| Crystal | Symmetry | Theory | Polycrystalline longitudinal elastic wave velocity v_l [km/s] | Isotropic aggregate V_S [km/s] | Elastic Debye temperature θ_D [K] |
|---|---|---|---|---|---|
| TiWMoNi | F-43m | PET-OMat-S (machine-learned potential) | 5.056 | 2.373 | 324.5 |
| SnSi₃C₄ | P-43m | PET-OMAD-S (machine-learned potential) | 9.235 | 5.667 | 823.3 |
| VWC | Pmn2₁ | PBEsol | 6.653 | 3.740 | 550.0 |
| Heusler TiRu₂Al | Fm-3m | PET-OMAD-S (machine-learned potential) | 6.267 | 3.380 | 470.3 |